First-principles data

r2SCAN+rVV10 gives SiH2(NMe2)2 adsorbed on bare NiAl(110) (adsorbed without dissociation, 1.08/nm²) (remark: this method missed its lab check) an adsorption energy (negative if bound) of -2.17 eV. r2SCAN molecular dynamics gives one impact of a neutral 5 eV Cl atom on rearranged form of amorphous SiO2 with F (incident along the normal, aimed at a point 0.1 Å from the highest Si atom, on a line that passes 0.89 Å from F 0.8 Å above the top and 0.10 Å from Si 0.4 Å below the top, slab at 0 K, depths below the host's highest atom, negative above it) (remark: one trajectory, not a mean; a learned potential made the glass) a depth of the projectile (at 112.4 fs) of -1.33 Å, a depth of the projectile (at 154.3 fs) of -1.46 Å, a depth of the projectile (at 190.3 fs) of -2.01 Å and a depth of the projectile (at 217.3 fs) of -2.56 Å. ωB97M-V/SMD//B3LYP-D4 gives the aqueous cleavage of the Si-O bond of SiH2(OSiH3)-OSiH3 (a cluster model of hydrogen silsesquioxane) by HF (3 further explicit waters, etchant at 1 mol/L, associative path) (remark: this method missed its lab check) a Gibbs energy barrier at 25 °C (largest rise from the reactants or any minimum reached first) of 50.9 kJ/mol, a log10 of the Eyring rate per bond in s⁻¹ (25 °C, 1 mol/L of etchant) of 3.9 and a log10 of the second-order Eyring rate constant per bond in L mol⁻¹ s⁻¹ (25 °C, dilute limit) of 3.9. r2SCAN+rVV10 gives the ligand transfer F* + AlCl2(CH3) → Cl* + AlFCl(CH3), which hands Cl to a top Zn atom (originally bonded to 4 F and 1 O) on fluorinated wurtzite ZnO (10-10) surface with an F coverage of 11.9 nm⁻² (lateral cell area of 1.34 nm²) (remark: the surface is metastable, as it has a lower form) a length of the new Cl-Zn bond in the product of 2.29 Å. PBE0-D3(BJ)/SMD//B3LYP-D4 predicts that Ge(SiH3)(OH)2-H + HF2⁻ (aqueous Ge-H cleavage, SiGe cluster model) (with 3 extra explicit water molecules and 1 M etchant, via an associative route) (remark: this method missed its lab check; the change with temperature is unreliable; ωB97M-V's barriers for Ge and SiGe are far above those from measured etch rates) has a log10 of the Eyring rate per bond in s⁻¹ (80 °C, 1 mol/L of etchant) of -4.2. rev-vdW-DF2 predicts that CH3CH2CH3* on Ru(0001) (remark: this method missed its lab check on binding energies) has a harmonic free energy of adsorption at 10 Pa (200 °C) of 0.65 eV, a harmonic free energy of adsorption at 10 Pa (300 °C) of 0.87 eV and a harmonic free energy of adsorption at 10 Pa (400 °C) of 1.08 eV. PBEsol on r2SCAN geometries predicts that Ni migration by the vacancy mechanism in Nb2N in P-31m (on Nb's site, paired with a vacancy of Nb, rich limits set by the pure elements or spontaneous vacancies, ignoring other compounds) (remark: the same calculation in r2SCAN missed its lab check; diffusion in real samples may be far faster) has an activation energy of diffusion with equilibrium vacancies (Nb-rich) of 5.75 eV and an activation energy of diffusion with equilibrium vacancies (N-rich) of 4.14 eV. optB88-vdW//rev-vdW-DF2 predicts that Ti(CH3CH(CH3)O)2 adsorbed on Si-terminated C54-TiSi2(111) (remark: the same calculation in rev-vdW-DF2 missed its lab check) has a formation energy (against Ti(s), CH4(g), H2O(g) and H2(g)) of 0.44 eV. B2GP-PLYP-D3(BJ)//ωB97X-D3(BJ) gives the gas-phase dissociative electron attachment e⁻ + HNMe2 → NMe2 + H⁻ (parent molecule: dimethylamine) (remark: not checked against measurements) a thermochemical threshold energy at 0 K of 3.36 eV. r²SCAN predicts that an O atom (bonded to 3 In and 1 Zn; 3.64 Å from the defect) at an O vacancy holding one H (charge -1; as H on metal; the missing O was bonded to 3 In; nearest metals In at 1.9 Å, In at 2.0 Å, In at 2.4 Å, In at 2.7 Å and Zn at 4.0 Å) in amorphous In-Zn oxide (In:Zn = 5:1) (remark: such values missed their lab check; a learned potential made the glass; the structure isn't a minimum in HSE06; it may ionize in a larger cell; metals trap two of the electrons, and in HSE06 such forms are almost never as stable as charge +1) has a quadrupole coupling C_Q of ¹⁷O of -2.82 MHz and a field-gradient asymmetry η of 0.56. r²SCAN predicts that Mg interstitial in a-Si2N2O (q = 0, mean over supercells) (remark: a learned potential made the glass; the guest binds to a flaw of the glass in some cells) has a net spin moment (at the start of migration) of 0 μB, a distance from Mg to its nearest atom (at the start of migration) of 1.90 Å and a strain energy of the glass (at the start of migration) of 6.35 eV. r²SCAN predicts that a Zn atom (neighbours O at 1.90, 1.96 and 2.06 Å; nearest metal Zn at 2.65 Å; 1.83 Å from the defect) with the most spin in its sphere at an O vacancy (charge +1; the missing O was bonded to 4 Zn; nearest metals Zn at 1.8 Å, Zn at 1.9 Å, Zn at 2.0 Å, Zn at 2.4 Å and Zn at 3.1 Å) in amorphous gallium zinc oxide with an atomic Ga:Zn ratio of 1:5 (remark: not checked against measurements; a learned potential made the glass; the isotropic part lacks core polarization; this form is never the stable one in HSE06) has an isotropic ⁶⁷Zn hyperfine coupling of 274 MHz, a principal ⁶⁷Zn hyperfine value (smallest in size) of 261 MHz, a principal ⁶⁷Zn hyperfine value (middle in size) of 266 MHz and a principal ⁶⁷Zn hyperfine value (largest in size) of 296 MHz.